compound & symmetry & case & theory & remark & result \\
\hline
amorphous In-Zn-O with In:Zn = 1:1 & - & O atom (neighbours Zn at 1.97 Å (which has 4 O), In at 2.10 Å (5 O), In at 2.14 Å (5 O), In at 2.62 Å (5 O); 2.54 Å from the defect) at an O vacancy holding two H (charge 0; as two H on metals; the missing O was bonded to 3 In and 1 Zn; nearest metals Zn at 1.9 Å, In at 2.1 Å, In at 2.2 Å, In at 2.7 Å and Zn at 3.2 Å) & HSE06 ΔSCF on r²SCAN geometries & not checked against measurements; a learned potential made the glass & ΔE$_{B}$(O 1s) with respect to the pristine-film O average -0.16 eV \\
gas-phase bond fission of CoI(CO)$_{2}$ yielding Co(CO)$_{2}$ + I & - & - & ωB97M-V//ωB97X-D3(BJ) & not checked against measurements; the double hybrid and the other functionals disagree & BDE(0 K) 2.74 eV \\
dissociative electron attachment to gas-phase SnClBr$_{2}$ yielding Cl⁻ and SnBr$_{2}$ & - & - & B2GP-PLYP-D3(BJ)//ωB97X-D3(BJ) & not checked against measurements & 0 K thermochemical limit for the reaction -1.67 eV \\
gaseous SnEt & - & name: ethyltin & binary-encounter-Bethe (BEB) theory on Hartree-Fock orbitals with an ωB97M-V threshold & not checked against measurements & electron-impact ionization rate constant (Maxwellian EEDF, T$_{e}$ = 2 eV) 1.5e-15 m³/s; electron-impact ionization rate constant (Maxwellian EEDF, T$_{e}$ = 3 eV) 6.8e-15 m³/s; electron-impact ionization rate constant (Maxwellian EEDF, T$_{e}$ = 5 eV) 2.8e-14 m³/s; electron-impact ionization rate constant (Maxwellian EEDF, T$_{e}$ = 10 eV) 1e-13 m³/s \\
monoclinic HfO2 & P21/c & vacancy of O, on the O site with 4 Hf neighbours at a mean 2.20 Å, net spin 1 μB at charge -1 and 2 μB at charge -2 & HSE06 & the spin is unsure & ΔQ (-1/-2) 2.23 amu^½ Å; maximum ionic displacement between the -1 and -2 charge states 0.16 Å \\
bare TiN(100) surface & - & reaction Ru(tmm)(CO)3 → Ru(tmm)(CO)2* + CO* (Ru(tmm)(CO)3 = tricarbonyl(trimethylenemethane)ruthenium) at a full inhibitor layer of butylphosphonic acid (bound by BuPO3H2 → PC4H10O3* + ½ H2; 5.6 per nm²), less one molecule per cell,, 1.78 nm² slab cell, gas phase at 10 Pa & transition-state theory on optB88-vdW//r²SCAN+rVV10 & not checked against measurements; from a constrained structure, not a true saddle; the final products' energy is unknown; with estimated vibrations & log10 of the net rate per site in s⁻¹ at 150 °C, for this reaction in the absence of competing ones -42.1; log10 of the net rate per site in s⁻¹ at 250 °C, for this reaction in the absence of competing ones -34.5; log10 of the net rate per site in s⁻¹ at 350 °C, for this reaction in the absence of competing ones -29.3 \\
bare RuAl(110) surface & - & C atom (bonded to 3 H and N; one of 3 alike) of intact adsorbed NMe3, adsorbate coverage of 1.00 per nm² & PBEsol ΔSCF on r²SCAN+rVV10 geometries & not checked against measurements & core-level C 1s binding-energy shift (relative to C bonded to 3 H and N in gaseous NMe3, after adding the adsorbate-free surface's work function) -0.80 eV \\
hcp Ru asymmetric 77° GB (9 $\bar{5}$ $\bar{4}$ $\bar{3}$)/($\bar{3}$ 8 $\bar{5}$ $\bar{7}$) with interstitial O & - & position 60 in the MLIP stability order of 116 sites (most stable = 1), coverage of 1.09 solute atoms per nm² & r²SCAN & not checked against measurements & binding energy relative to the solute's most stable bulk Ru site, negative when bound -0.61 eV \\
transition state of the gas-phase reaction HfCpCl3 + B(OH)(OSiH3)2 → Hf(OB(OSiH3)2)Cl3 + CpH & - & singlet path; second reactant: a molecular model of boron's hydroxyl; surface modeled: silica & ωB97X-D3(BJ) & another of the model's groups binds in the highest saddle, which may lie too low & H-C distance (forming bond) 1.45 Å; Mayer bond order of the developing hydrogen–carbon bond 0.42 \\
molybdenite (MoS$_{2}$) & P6$_{3}$/mmc & nitrogen at the sulfur position paired with tantalum at the molybdenum position, 2H polytype, at the measured lattice, charge 0, Cs symmetry, local vibrational mode: the 3rd highest of 4 & PBEsol & - & harmonic vibrational wavenumber 541 cm^-1 \\
amorphous In-Zn-O with In:Zn = 2:1 & - & O atom (neighbours Zn at 1.96 Å (which has 4 O), In at 2.16 Å (5 O), In at 2.31 Å (5 O), In at 2.38 Å (6 O); 2.37 Å from the defect) at an O vacancy (charge +2; the missing O was bonded to 4 In; nearest metals In at 2.0 Å, In at 2.1 Å, In at 2.3 Å, In at 2.6 Å and In at 3.4 Å) & r²SCAN & not checked against measurements; a learned potential made the glass; without the cell's charged background, about 0.2 eV higher per unit of positive charge; with the core hole its sign may differ & O 1s binding energy shift in the initial-state approximation, relative to the O mean in the pristine film 0.19 eV; initial-state O 1s core-level binding energy shift relative to the same atom in the defect-free structure 0.66 eV \\
Al$_{3}$Sc & Pm$\bar{3}$m & freestanding 0.72 nm (110) film, thickness 5 atomic layers, two Al-terminated surfaces, plus an ordered top-side F adlayer, areal density 4.2 at./nm², T = 300 K, I ∥ [001] & RPBE on rescaled r²SCAN geometries & not checked against measurements & ballistic Landauer conductance per unit width at μ − E$_{F}$ = -0.2 eV 5.57 G₀/nm; ballistic Landauer conductance per unit width at μ − E$_{F}$ = -0.1 eV 5.96 G₀/nm; ballistic Landauer conductance per unit width at μ − E$_{F}$ = +0.1 eV 5.95 G₀/nm; ballistic Landauer conductance per unit width at μ − E$_{F}$ = +0.2 eV 5.79 G₀/nm \\
gas-phase reaction Al(CH3CH(CH2)CH3)Cl2 → Al(CH3)Cl2 + CH3CHCH2 & - & - & transition-state theory on ωB97M-V//PBE0-D3(BJ) with Lindemann falloff & this method missed its lab check on main-group rates & log10 of the rate constant in s⁻¹ at 300 °C in 100 Pa of N$_{2}$ -1.1 \\
Mo(110) surface with a 1/2 ML (2×1) oxygen overlayer in threefold sites & - & F atom (bonded to 3 Mo of the surface) of reacted SiF4 (split into F3Si (on O) and F (on Mo)), adsorbate coverage of 0.89 per nm² & PBEsol ΔSCF on r²SCAN+rVV10 geometries & not checked against measurements; other products may be lower & F 1s CLS vs. Si-bonded F in gas-phase SiF$_{4}$ (WF of the adsorbate-free surface added) -4.94 eV \\
Si & Fd$\bar{3}$m & Cu_i at the 90° Shockley partial, Burgers vector 1/6⟨112⟩, line along ⟨110⟩, glide plane (111), core structure: glide set, with the double-period reconstruction, one defect per 15.4 Å of line & HSE06 on r²SCAN geometries & not checked against measurements & lowest-formation-energy charge state in the dislocation core, E$_{F}$ at midgap 1 e; stable q (bulk site, E$_{F}$ − E$_{V}$ = E$_{g}$/2) 1 e; Fermi level above the bulk VBM at which the defect in the bulk changes between charge states +1 and 0 1.05 eV \\
amorphous WO3 with 4.1 OH per nm² (a model of tungsten's native oxide) & - & bis(ethylcyclopentadienyl)ruthenium adsorbed on a full inhibitor layer of (dimethylamino)trimethylsilane (bound by SiMe3(NMe2) + H* → SiC3H9* + C2H7N; 2.7 per nm²), 1.46 nm² cell, gas at 10 Pa & transition-state theory on HSE06-D3(BJ)//r²SCAN+rVV10 & not checked against measurements; one patch of a glass that a learned potential made; with estimated vibrations & log10 of the equilibrium fractional coverage by the intact molecule at 250 °C, ignoring reactions -8.0 \\
gas-phase ion-pair formation e⁻ + Zr(OEt)4 → Zr(OEt)3⁺ + OEt⁻ + e⁻ & - & - & ωB97M-V//ωB97X-D3(BJ) & not checked against measurements & 0 K thermochemical limit for the reaction 9.00 eV \\
(101) surface of α-cristobalite SiO$_{2}$ with a single-silanol density of 4.9 nm⁻² & - & F atom (in C2H5F4W; bonded to W; accepting an H bond from O; one of 3 alike) of the adsorbed product of the step O-WF5* + BEt3 → O-WEtF4* + BEt2F (earlier: WF6 binds at O-H and loses F as HF), adsorbate coverage of 0.61 per nm² & HSE06 ΔSCF on r²SCAN+rVV10 geometries & its lab check passed, but had no case like this; the product may have lower forms & E$_{B}$(F 1s) (adsorbate-free surface E$_{vac}$ = 0, calibrated to one experimental line) 691.32 eV \\
gaseous MoHF4 & - & name: tetrafluorohydridomolybdenum & ωB97M-V//ωB97X-D3(BJ) & not checked against measurements; spin-contaminated; lacks the spin-orbit correction & adiabatic ionisation potential (AIP) for forming the rearranged cation 9.24 eV \\
zinc-blende InAs & F$\bar{4}$3m & hydrogen at the arsenic position, charge state +2, off-site H (interstitial–vacancy-like), free-carrier scattering neglected, defect concentration 1×10²⁰ cm⁻³ & HSE06 (partly with r²SCAN force constants) + T-matrix and Boltzmann transport & the same calculation in r2SCAN missed its lab check on dopants that give free carriers; the defect's scattering is probably a little low & lattice thermal conductivity at 300 K with defect scattering from force-constant changes only 9.01 W/(m K) \\
Cu self-diffusion along the Σ17 (410)[001] symmetric tilt grain boundary in fcc Cu & - & - & r²SCAN & this method missed its lab check & E$_{m}$ of the Cu vacancy along [001] 0.38 eV; E$_{m}$ of the Cu vacancy along [1$\bar{4}$0] 0.66 eV; self-interstitial migration barrier along [001] (Cu) 0.16 eV \\
initially bare Ir(111), after adsorbing 3.9 H per nm² & - & 0.76 nm² cell & r²SCAN+rVV10 & - & broken back-bond count per simulation cell 0.0 \\
the second transition state in the aqueous cleavage of the Si-O bond of Si(OH)3-OGe(OH)3 (a cluster model of SiGe's oxide) by HF & - & 3 further explicit waters, etchant at 1 mol/L, associative path; at this point: H transfer & B3LYP-D4/C-PCM & - & r(Si–O_leaving) 1.810 Å; imaginary frequency (absolute value) 399 cm^-1 \\
a-Si$_{3}$N$_{4}$ slab terminated by NH$_{2}$ (4.3 nm⁻²) and NH (4.3 nm⁻²) & - & RuO4 adsorbed on a full inhibitor layer of 2,2,6,6-tetramethyl-3,5-heptanedione (enol) (bound by Hthd + NH2* → C11H19O2* + NH3; 1.7 per nm²), 1.16 nm² slab cell, gas phase at 10 Pa & transition-state theory on optB88-vdW//r²SCAN+rVV10 & not checked against measurements; its electronic state is in doubt; one patch of a glass that a learned potential made; the slab has a lower form; with estimated vibrations & log10 of the equilibrium fractional coverage by the intact molecule at 250 °C, ignoring reactions -5.8 \\
a-InGaZnO$_{4}$ (cooling rate 270 K/ps) & - & O atom (bonded to 1 In, 1 Ga and 2 Zn; 3.10 Å from the defect) at interstitial H (charge +1; as a hydroxyl; nearest metals Ga at 2.3 Å, Ga at 2.5 Å, In at 3.2 Å, Ga at 3.4 Å and In at 3.5 Å) & r²SCAN & such values missed their lab check; a learned potential made the glass; includes a lasting rearrangement of the glass; the sign means little, as η is near 1 & ¹⁷O quadrupolar coupling constant C_Q -2.74 MHz; asymmetry parameter of the nuclear quadrupole interaction 0.90 \\
Sc-substituted polar orthorhombic Hf$_{0.5}$Zr$_{0.5}$O$_{2}$ with Sc on 6.25% of cation sites and 1.56% of the O sites vacant to compensate it & - & (111)-oriented film at -2% biaxial strain, single Hf$_{15}$Zr$_{15}$Sc$_{2}$O$_{63}$ special quasirandom structure, lowest unconstrained polarization-switching path found for 32 formula units & HSE06 on r²SCAN+rVV10 geometries & - & calculated VBM–CBM gap (at the transition state) 5.42 eV \\
m-ZrO$_{2}$ & - & sulfur at the oxygen position, O site surrounded by 3 Zr atoms averaging 2.09 Å away, m$_{tot}$(q = +6) = 0 μB, m$_{tot}$(q = +5) = 1 μB, q = +5 not in its ground-state configuration & r²SCAN & it has rearranged away from the named sites; one charge is never the lowest (negative U); an unsure charge correction; the host also self-traps holes; such barriers missed their lab check, and real ones can be far lower & classical h⁺ capture barrier (CCD curve crossing, q$_{initial}$ = +5) 1.56 eV \\
gas-phase reaction e + SnH$_{3}$Cl → SnH$_{3}$ + Cl⁺ + 2e & - & - & B2GP-PLYP-D3(BJ)//ωB97X-D3(BJ) & not checked against measurements & 0 K thermochemical limit for the reaction 16.81 eV \\
bcc-W(110)/N/bcc-W(110) with an interfacial N areal density of 7 nm⁻² & - & from bottom to top, no twist between close-packed directions & PBEsol + Landauer transport & the same calculation in r2SCAN missed its lab check on sharp joins of pure metals; an idealized interface & RA 1.02 fΩ m²; average probability of electron reflection 47.6 %; Landauer G/A 0.4665 ×10¹⁵ S/m² \\
gaseous Zn(MeCp) & - & name: (methylcyclopentadienyl)zinc & ωB97X-D3(BJ) & - & shortest centre–ligand Zn–C bond distance 2.299 Å; largest Zn–C separation between centre and ligand 2.313 Å \\
amorphous phase of In-Ga-Zn-O with 1:3:2 cation stoichiometry & - & Zn atom (bonded to 4 O; to 5 O without the defect; 2.62 Å from the defect) at an O vacancy holding one H (charge -1; as H on metal; the missing O was bonded to 2 In, 1 Ga and 1 Zn; nearest metals Ga at 1.8 Å, In at 1.9 Å, Zn at 2.6 Å, In at 3.0 Å and Ga at 3.6 Å) & HSE06 on r²SCAN geometries & such values missed their lab check; a learned potential made the glass; it may ionize in a larger cell; metals trap two of the electrons, and in HSE06 such forms are almost never as stable as charge +1 & ⁶⁷Zn NMR quadrupolar coupling parameter C_Q 29.1 MHz \\
second intermediate in the aqueous cleavage of the Si-O bond of SiF3-OGe(OH)3 (a cluster model of SiGe's oxide) by water & - & 3 further explicit waters, in pure water, associative path; at this point: adduct & ωB97M-V/SMD//B3LYP-D4 & - & Wiberg bond order (WBO) of the silicon–oxygen bond to the leaving group 0.68; central Si atomic charge (IAO) 1.99 e; IAO charge on the leaving O -0.97 e \\